Computed values

the gas-phase reaction Ti(NMe2)4(AsH3) → Ti(NMe2)4 + AsH3 by ωB97M-V//PBE0-D3(BJ) (remark: not checked against measurements; a ligand is only loosely held) → ΔH_diss(298 K) of the bond 12.2 kJ/mol, ΔG (298 K, 1 bar) -26 kJ/mol, ΔG (500 K, 1 bar) -54 kJ/mol, ΔG (700 K, 1 bar) -81 kJ/mol
gas-phase reaction SbMe2I → SbMe2 + I by r2SCAN-D4//PBE0-D3(BJ) → ΔH_diss(298 K) of the bond 229.2 kJ/mol
gas-phase reaction WO3 → WO2 + O by r2SCAN-D4//PBE0-D3(BJ) (remark: not checked against measurements) → ΔH_diss(298 K) of the bond 611.2 kJ/mol
gas-phase reaction AlMe(NH2)2 → AlMe(NH2) + NH2 by CCSD(T)//PBE0-D3(BJ) (remark: not checked against measurements) → ΔH_diss(298 K) of the bond 449.8 kJ/mol
gas-phase reaction MoCpMe(CO)3 → MoCp(CO)3 + Me by r2SCAN-D4//PBE0-D3(BJ) → ΔH_diss(298 K) of the bond 174.3 kJ/mol
gas-phase reaction In(SiCl3)Cl2 → InCl2 + SiCl3 by CCSD(T)//PBE0-D3(BJ) (remark: not checked against measurements) → ΔH_diss(298 K) of the bond 246.0 kJ/mol
gas-phase reaction YCp2Me → YCp2 + Me by ωB97M-V//PBE0-D3(BJ) (remark: not checked against measurements) → ΔH_diss(298 K) of the bond 297.3 kJ/mol, ΔG (298 K, 1 bar) 255 kJ/mol, ΔG (500 K, 1 bar) 224 kJ/mol, ΔG (700 K, 1 bar) 194 kJ/mol
gas-phase reaction LaCp2Ph → LaCp2 + Ph by PBE0-D3(BJ) (remark: not checked against measurements) → ΔH_diss(298 K) of the bond 311.5 kJ/mol, ΔS(298 K, 1 bar) for the reaction 158 J/(mol K)
gas-phase reaction Zr(iBu)(OMe)3 → Zr(OMe)3 + iBu by ωB97M(2)//PBE0-D3(BJ) (remark: not checked against measurements) → ΔH_diss(298 K) of the bond 282.5 kJ/mol
gas-phase reaction HfCpEt3 → HfCpEt2 + Et by PBE0-D3(BJ) (remark: not checked against measurements) → ΔH_diss(298 K) of the bond 293.3 kJ/mol, ΔS(298 K, 1 bar) for the reaction 188 J/(mol K)
gas-phase reaction BMe2(CF3) → BMe(CF3) + Me by ωB97M(2)//PBE0-D3(BJ) (remark: not checked against measurements) → ΔH_diss(298 K) of the bond 457.7 kJ/mol
gas-phase reaction GaHBr2 → GaBr2 + H by PBE0-D3(BJ) (remark: not checked against measurements) → ΔH_diss(298 K) of the bond 300.0 kJ/mol, ΔS(298 K, 1 bar) for the reaction 117 J/(mol K)
the gas-phase reaction TaCl3(OiPr)2 → TaCl3(OiPr) + OiPr by PBE0-D3(BJ) (remark: not checked against measurements) → ΔH_diss(298 K) of the bond 399.1 kJ/mol, ΔS(298 K, 1 bar) for the reaction 203 J/(mol K)
gas-phase reaction ZrCl3(OCH2CF3) → ZrCl3 + OCH2CF3 by ωB97M-V//PBE0-D3(BJ) (remark: not checked against measurements) → ΔH_diss(298 K) of the bond 479.1 kJ/mol, ΔG (298 K, 1 bar) 426 kJ/mol, ΔG (500 K, 1 bar) 387 kJ/mol, ΔG (700 K, 1 bar) 349 kJ/mol
gas-phase reaction Cr(iPr-fmd)3 → Cr(iPr-fmd)2 + iPr-fmd, iPr-fmd: N,N'-diisopropylformamidinato by ωB97M-V//PBE0-D3(BJ) (remark: not checked against measurements) → ΔH_diss(298 K) of the bond 282.0 kJ/mol, ΔG (298 K, 1 bar) 209 kJ/mol, ΔG (500 K, 1 bar) 158 kJ/mol, ΔG (700 K, 1 bar) 109 kJ/mol
gas-phase reaction PbBr → Pb + Br by ωB97M(2)//PBE0-D3(BJ) (remark: spin-orbit coupling is treated only roughly) → ΔH_diss(298 K) of the bond 260.3 kJ/mol
gas-phase reaction SnMe3Br → SnMe3 + Br by r2SCAN-D4//PBE0-D3(BJ) → ΔH_diss(298 K) of the bond 356.4 kJ/mol
the gas-phase reaction SnCl3(NHMe) → SnCl3 + NHMe by ωB97M-V//PBE0-D3(BJ) (remark: not checked against measurements) → ΔH_diss(298 K) of the bond 267.1 kJ/mol, ΔG (298 K, 1 bar) 217 kJ/mol, ΔG (500 K, 1 bar) 182 kJ/mol, ΔG (700 K, 1 bar) 147 kJ/mol
gas-phase reaction Mo(NEt2)4 → Mo(NEt2)3 + NEt2 by PBE0-D3(BJ) (remark: not checked against measurements) → ΔH_diss(298 K) of the bond 250.6 kJ/mol, ΔS(298 K, 1 bar) for the reaction 209 J/(mol K)
gas-phase reaction TaCl4(OtBu) → TaCl3(OtBu) + Cl by ωB97M-V//PBE0-D3(BJ) → ΔH_diss(298 K) of the bond 373.3 kJ/mol, ΔG (298 K, 1 bar) 328 kJ/mol, ΔG (500 K, 1 bar) 297 kJ/mol, ΔG (700 K, 1 bar) 266 kJ/mol
gas-phase reaction SiH3F → SiH3 + F by r2SCAN-D4//PBE0-D3(BJ) → ΔH_diss(298 K) of the bond 608.0 kJ/mol
gas-phase reaction InMe(OH)2 → In(OH)2 + Me by CCSD(T)//PBE0-D3(BJ) (remark: not checked against measurements) → ΔH_diss(298 K) of the bond 262.7 kJ/mol
gas-phase reaction ZnMe(NEt2) → Zn(NEt2) + Me by ωB97M(2)//PBE0-D3(BJ) (remark: the same calculation in ωB97M-V missed its lab check) → ΔH_diss(298 K) of the bond 326.4 kJ/mol
gas-phase reaction Si(NMe2)3(NEtMe) → Si(NMe2)2(NEtMe) + NMe2 by PBE0-D3(BJ) (remark: not checked against measurements) → ΔH_diss(298 K) of the bond 391.8 kJ/mol, ΔS(298 K, 1 bar) for the reaction 218 J/(mol K)
gas-phase reaction GaH3 → GaH2 + H by ωB97M(2)//PBE0-D3(BJ) (remark: not checked against measurements) → ΔH_diss(298 K) of the bond 339.2 kJ/mol
gas-phase reaction WHCl5 → WCl5 + H by CCSD(T)//PBE0-D3(BJ) (remark: not checked against measurements; spin-orbit coupling is treated only roughly) → ΔH_diss(298 K) of the bond 140.2 kJ/mol
gas-phase reaction Rh(iPr-amd)(CO)2 → Rh(iPr-amd)(CO) + CO, iPr-amd: N,N'-diisopropylacetamidinato by CCSD(T)//PBE0-D3(BJ) (remark: not checked against measurements) → ΔH_diss(298 K) of the bond 216.6 kJ/mol
the gas-phase reaction Ru(iPr-amd)2(CO)2 → Ru(iPr-amd)(CO)2 + iPr-amd, iPr-amd: N,N'-diisopropylacetamidinato by r2SCAN-D4//PBE0-D3(BJ) (remark: not checked against measurements) → ΔH_diss(298 K) of the bond 304.8 kJ/mol
gas-phase reaction SbCl2(NHMe) → SbCl2 + NHMe by ωB97M-V//PBE0-D3(BJ) (remark: not checked against measurements) → ΔH_diss(298 K) of the bond 256.3 kJ/mol, ΔG (298 K, 1 bar) 205 kJ/mol, ΔG (500 K, 1 bar) 170 kJ/mol, ΔG (700 K, 1 bar) 135 kJ/mol
the gas-phase reaction MnCl(CO)5 → Mn(CO)5 + Cl by r2SCAN-D4//PBE0-D3(BJ) → ΔH_diss(298 K) of the bond 298.0 kJ/mol
gas-phase reaction CFCl3 → CCl3 + F by r2SCAN-D4//PBE0-D3(BJ) → ΔH_diss(298 K) of the bond 423.6 kJ/mol
the gas-phase reaction GaH2Et → GaH2 + Et by r2SCAN-D4//PBE0-D3(BJ) (remark: not checked against measurements) → ΔH_diss(298 K) of the bond 270.1 kJ/mol